| Crystal | Symmetry | Functional | Mean atomic volume [Å³ per atom] |
|---|---|---|---|
| V₂MnSi₆ | C222 | r²SCAN | 12.1 |